r²SCAN predicts that an O atom (bonded to 2 Ga and 1 Zn; 3.89 Å from the defect) at an O vacancy (charge 0; the missing O was bonded to 2 Ga and 1 Zn; nearest metals Ga at 1.5 Å, Ga at 1.7 Å, Zn at 2.6 Å, Zn at 3.2 Å and Ga at 3.6 Å) in a-GaZnO (Ga:Zn = 2:1) (remark: not checked against measurements; a learned potential made the glass; with the core hole its sign may differ) has an initial-state oxygen 1s core-electron binding energy minus its mean value in the film without defects of -0.19 eV and an initial-state contribution to the O 1s binding energy shift, referenced to the same atom with no defect present of -0.05 eV.

HSE06 predicts that In-site Mo in bixbyite indium(III) oxide (charge +1, spin 1, on the In site with 6 O at a mean 2.19 Å, about C2 symmetry, nucleus: O with 1 Mo at 2.01 Å and 3 In at 2.24 to 2.30 Å, 2.01 Å from the atom with the most spin, mean of 2 alike) (remark: the sign means little, as η is near 1) has a CQ(¹⁷O) of 2.78 MHz and a quadrupolar asymmetry parameter ηQ of 0.94.

r²SCAN predicts that Ga-site Zn neighboring Ga-site Cd in gallium nitride (lowest formation energy configuration for each q) (remark: not checked against measurements) has a lowest principal value of the defect elastic dipole, q = -1, Fermi energy at the valence-band maximum (expansion positive) of 6.4 eV, a middle eigenvalue of the elastic dipole tensor, charge state -1, EF at the valence band maximum (positive for lattice expansion) of 12.8 eV and a highest elastic dipole principal value for the defect with charge -1, Fermi level at the top of the valence band (expansion positive) of 16.1 eV.

optB88-vdW//rev-vdW-DF2 gives HfNI₃* + H* → HfNI₂* + HI* on HfN(100) (Hf/N termination) (remark: the same calculation in rev-vdW-DF2 missed its lab check; freeing the products takes more than this barrier; a much lower path may exist; the path's real top is probably higher; only an estimate, as no saddle converged; a reactant or product has no intact minimum) an activation energy Ea (reference: reactants adsorbed separately) of 2.57 eV.

LAK on r²SCAN geometries gives an O atom (of a hydroxyl; neighbours Ga at 1.92 Å (which has 6 O), Zn at 2.03 Å (5 O), In at 2.59 Å (6 O); H at 0.984 Å; 0.98 Å from the defect) at interstitial H (charge +1; as a hydroxyl; nearest metals Ga at 2.4 Å, Zn at 2.4 Å, Zn at 2.7 Å, In at 3.0 Å and In at 3.2 Å) in amorphous indium gallium zinc oxide with an atomic ratio of In:Ga:Zn = 3:1:1 (remark: such values missed their lab check; a learned potential made the glass; the sign means little, as η is near 1) a ¹⁷O quadrupole coupling C_Q (eQV_zz/h) of -6.21 MHz and a ηQ of 0.98.

LAK ΔSCF on r²SCAN geometries gives an N atom (bonded to 5 Ti at 1.97 to 2.37 Å; 3.1 Å from the defect's centre; in the electrode's outer plane) at O on N's site (in the electrode's outer plane) in a stack of O-enriched TiN(001)/monoclinic ZrO₂(010)/TiN(001) heterostructure (O excess of 5.5 nm⁻²) (remark: atoms' shifts narrowly missed their lab check; one small model of the interface) a N 1s BE (vs. EF, calibrated to one measured line) of 396.19 eV and a N 1s core-level shift (CLS) referenced to the mean binding energy within the electrode in the absence of the defect of -0.92 eV.

r²SCAN+rVV10 predicts that the reaction GaCl3(g) → GaCl2* + Cl* (dissociative adsorption; GaCl2 goes to the As atom and Cl to the In atom) at a threefold atom at the trench's edge and the dimer atom that it bears (bare In and bare As) on clean InAs(001)-β2(2×4) (2.96 nm² cell) has a zero-point energy correction to the activation energy from the adsorbed state of -0.01 eV, a ZPE contribution to the saddle-point energy relative to the separated reactants of 0.01 eV, a zero-point correction to E_ads before reaction of 0.02 eV and a ΔZPE of reaction (separated reactants → product) of 0.01 eV.

B3LYP-D4/C-PCM predicts that the intermediate in the aqueous cleavage of the Si-N bond of Si(SiH3)3-NHSiH3 (a cluster model of silicon-rich nitride) by HF (3 further explicit waters, etchant at 1 mol/L, associative path; at this point: adduct) has a Si-N bond distance (bond to the leaving group) of 2.232 Å, an internuclear separation R(Si–F) of the new bond of 1.793 Å and a ∠(new ligand–central atom–leaving group) of 176 deg.

r²SCAN gives Al-site Pd in Ga₃AlP₄ (P-43m) (atomically ordered alloy) (remark: this charge state isn't settled) a Bader charge on Pd for defect charge state q = +1 of 0.01 e, a Bader charge on Pd for defect charge state q = 0 of 0.03 e and a Bader charge on Pd for defect charge state q = -1 of -0.03 e.

PBEsol on r²SCAN geometries gives vacancy-mediated migration of Nb in hafnium diboride (P6/mmm) (on the Hf sublattice, in a pair with one Hf vacancy) (remark: not checked against measurements; may not be converged with the cell's size) a binding energy of the solute–vacancy pair (positive values mean binding) of 0.32 eV.

r²SCAN+rVV10 gives La/W co-substituted anatase TiO₂ with 2 La and 1 W on the Ti sublattice per 16 f.u. (space group P1, fully optimized lattice, most stable atomic arrangement found, axes referred to ideal anatase with a ≤ b) (remark: not checked against measurements) an a-axis length of 3.767 Å, a unit-cell dimension b of 3.849 Å, a lattice parameter c of 10.338 Å, a cell volume divided by the number of formula units of 37.47 Å^3 and a largest departure of a unit-cell angle from 90° of 0.7 deg.

transition-state theory on RPBE//r²SCAN+rVV10 gives the reaction Si-H* + AlMe3 → Si-AlMe2* + CH4 (ligand exchange on a hydrogen-ended surface) on Si(110), with one H on each top Si atom (1.25 nm² cell) (remark: not checked against measurements) a log10(r/s⁻¹) per free site from the gas at 1 Torr and 100 °C of -19.7, a log10(r/s⁻¹) per free site from the gas at 1 Torr and 200 °C of -15.5, a log10(r/s⁻¹) per free site from the gas at 1 Torr and 300 °C of -12.7 and a log10(r/s⁻¹) per free site from the gas at 1 Torr and 400 °C of -10.8.

r²SCAN ΔSCF gives an O atom (neighbours Ga at 1.86 Å (which has 4 O), In at 2.07 Å (5 O), In at 2.08 Å (6 O); 2.48 Å from the defect) at interstitial H (charge -1; as H on metal; nearest metals In at 1.7 Å, Ga at 2.6 Å, In at 2.7 Å, Ga at 2.8 Å and Zn at 2.8 Å) in amorphous indium gallium zinc oxide with an atomic ratio of In:Ga:Zn = 1:4:1 (remark: not checked against measurements; a learned potential made the glass; usually not the lowest form at this charge; without the cell's charged background, about 0.2 eV higher per unit of positive charge) an O 1s chemical shift in binding energy, referenced to the average of all O sites in the defect-free film of -0.23 eV.

r²SCAN on HSE06 geometries predicts that Si-site Rh in 3C-silicon carbide (F-43m) (3C polytype, charge -1, spin 1, about Cs symmetry, nucleus: Si with 4 C at 1.87 to 1.90 Å, 3.08 Å from the atom with the most spin, mean of 2 alike) (remark: the ground state is unsure) has a ∫(ρ↑ − ρ↓) dV over the atom's Voronoi cell of 0.017 electrons.

r²SCAN gives Al substituting for Ni at the coincidence interface of Si-terminated NiSi₂(111) with N-terminated TiN(111) (solute coverage 1 atom per 0.88 nm², 7:12 coincidence cell, 10.9° rotation, TiN strained -2.8% and -2.8%) (remark: this method missed its lab check; an idealized interface, with no sites tried inside the TiN; may not be fully relaxed; the conductor would break within itself first; the fracture surfaces are metastable) a Rice-Wang change in work of separation per solute atom, solute on the NiSi₂ fracture surface (negative if embrittling) of -1.48 eV and a change in Griffith work of interfacial separation due to the solute, per unit area, solute on the NiSi₂ free surface after cleavage of -0.27 J/m².

rev-vdW-DF2 predicts that a GaSe-type Ga₂SeTe bilayer in AbbA CbbC stacking with the layers facing each other through their Te planes, each layer Te-Ga-Ga-Se from the interface outward (site letters run upward through the stack, cations lowercase and anions uppercase) (remark: not checked against measurements; sensitive to the choice of valence shells) has a relative stacking energy (reference: AbbA BaaB) of 7.32 meV per unit cell and a distance from the top atomic plane of the lower layer to the bottom atomic plane of the upper layer of 3.471 Å.